At the hybrid DFT (HSE06) level, Al on In's site next to Mo on In's site in bixbyite In2O3 in Ia-3 (charge +2, spin 1/2, on the In site with 6 O at a mean 2.18 Å and the In site with 6 O at a mean 2.19 Å, about C1 symmetry, nucleus: In with 6 O at 2.11 to 2.27 Å, 3.34 Å from the atom with the most spin) (remark: the isotropic part lacks core polarization) shows an isotropic ¹¹⁵In hyperfine coupling a of 220 MHz and an axial ¹¹⁵In hyperfine coupling b (A∥ = a + 2b) of 4.51 MHz.